First-principles data

GGA-PBE predicts that monoclinic NiCu2Al (P2/m, no. 10) ((001) plane strained biaxially by +0.5%) (remark: doubtful) has a strain component in the direction normal to (001) of -0.302 %. GGA-PBE predicts that tetragonal EuPdPtAs2 (P4/nmm, no. 129) ((001) plane strained biaxially by +1.5%) has a strain component in the direction normal to (001) of -1.800 %.